First-principles data

Q: What does DFT-r2SCAN give for Pt diffusion via vacancies in titanium disilicide [Cmcm, No. 63] (on Ti's site, paired with a vacancy of Ti, axes a < c < b)?
A: The Bader charge of Pt in the lowest-energy configuration is -1.59 e, the Pt magnetic moment in the lowest-energy configuration is 0 Bohr magnetons, the ΔV_rel (ground state) is 0.4 Å3, the shortest Pt–Si interatomic distance in the most stable configuration is 2.35 angstrom and the shortest Pt–Ti interatomic distance in the most stable configuration is 2.98 angstrom.

Q: What does r2SCAN+rVV10//rev-vdW-DF2 give for the reaction 76/5 Ti5Si3(s) + Ti(CH3)2Cp2(g) → 57/5 Ti5Si4(s) + 8 TiH2(s) + 12 TiC(s) (remark: this method missed its lab check, putting depositions too far uphill)?
A: The reaction energy (electronic) is -23.09 eV, the reaction Gibbs energy at 200 °C with all gaseous species at partial pressures of 1 bar is -21.93 eV, the reaction Gibbs energy at 300 °C with all gaseous species at partial pressures of 1 bar is -21.42 eV and the reaction Gibbs energy at 400 °C with all gaseous species at partial pressures of 1 bar is -20.89 eV.

Task: estimate the RPBE at r2SCAN's lattice result for a pair made of a Be interstitial defect and a Be-on-Ga substitution in wurtzite gallium nitride (charge +1, Cs symmetry, local vibrational mode: the highest of 10, shared by the defect's Be and Be).
Answer: harmonic wavenumber 1081 1/cm

Q: What does LAK on r2SCAN geometries give for an O atom (bonded to 1 In and 2 Ga; 3.44 Å from the defect) at an O vacancy holding one H (charge -1; as H on metal; the missing O was bonded to 3 Ga; nearest metals Ga at 1.7 Å, Ga at 1.7 Å, Ga at 1.7 Å, Ga at 3.5 Å and Ga at 3.7 Å) in amorphous 1:4:1 indium-gallium-zinc oxide (remark: such values missed their lab check; a learned potential made the glass; metals trap two of the electrons, and in HSE06 such forms are almost never as stable as charge +1)?
A: The C_Q(¹⁷O) is 4.84 MHz.

Task: estimate the r2SCAN+rVV10 result for the reaction SH* → S* + H* (decomposition of an adsorbed fragment; the group's H moves to a surface P atom that is three or more bonds from its site, and its S atom bonds to a surface In atom that is two bonds from its site) at two bonded surface atoms (In-SH and P-H) on otherwise bare InP(110) (1.47 nm² cell) (remark: not checked against measurements).
Answer: reaction energy (negative = exothermic) 0.48 eV and reaction energy to the product, at the best site found 0.40 eV

Task: estimate the LAK ΔSCF on r2SCAN geometries result for a Zn atom (neighbours O at 2.05, 2.10, 2.12 and 2.14 Å; H at 1.74 Å; nearest metal Ga at 2.87 Å; 1.74 Å from the defect) at interstitial H (charge -1; as H on metal; nearest metals Zn at 1.7 Å, Zn at 2.0 Å, In at 2.4 Å, In at 2.8 Å and Ga at 3.6 Å) in amorphous 2:3:1 indium-gallium-zinc oxide (remark: not checked against measurements; a learned potential made the glass; usually not the lowest form at this charge; includes a lasting rearrangement of the glass; without the cell's charged background, about 0.2 eV higher per unit of positive charge).
Answer: Zn 2p core-level binding energy shift relative to the Zn average in the defect-free film -0.12 eV

Q: What does r2SCAN+rVV10 give for the reaction AsH3(g) → AsH2* + H* (dissociative adsorption; AsH2 goes to the B atom and H to the Ge atom) at the two atoms of one dimer (bare Ge and bare B) on clean Ge(001)-2×1 (2.56 nm² cell)?
A: The zero-point vibrational contribution to the activation energy out of the adsorbed precursor state is -0.13 eV, the ZPE correction to the transition state energy, referenced to the separated reactants is -0.03 eV, the ZPE correction to the adsorption energy of the unreacted adsorbed state is 0.09 eV and the zero-point energy correction to the reaction energy from the separated reactants to the product is 0.05 eV.

Q: What does ωB97X-D3(BJ) give for the initial complex formed between RuF5 and CH3OH in the gas phase before protolytic cleavage to Ru(CH3O)F4 and HF (quartet)?
A: The distance between the H and F atoms that become bonded in the reaction is 2.33 angstrom and the H–F Mayer BO (bond made in the reaction) is 0.00.